DFT results

* pristine CoSi2(111) terminated by a complete Si–Co–Si triple layer, F atom (bonded to C; one of 3 alike) of intact adsorbed CF3COOH, coverage 0.91 per nm²: r2SCAN ΔSCF on r2SCAN+rVV10 geometries (remark: its lab check passed, but had no case like this; at best metastable, as a reacted form is lower) F 1s core-level binding energy relative to EF (calibrated against one experimental peak) 687.86 eV
* gas-phase reaction of WF6 with (CH3)2NNH2 to form W(CH3N(CH3)NH)F5 by proton transfer and HF elimination: transition-state theory with Eckart tunneling on PW6B95-D3(BJ)//ωB97X-D3(BJ) (remark: the same calculation in ωB97M-V missed its lab check on rates) log10 k at 100 °C (high-pressure limit, k in cm³ molecule⁻¹ s⁻¹) -23.8, log10 k at 200 °C (high-pressure limit, k in cm³ molecule⁻¹ s⁻¹) -22.1, log10 k at 300 °C (high-pressure limit, k in cm³ molecule⁻¹ s⁻¹) -20.9, log10 k at 400 °C (high-pressure limit, k in cm³ molecule⁻¹ s⁻¹) -20.0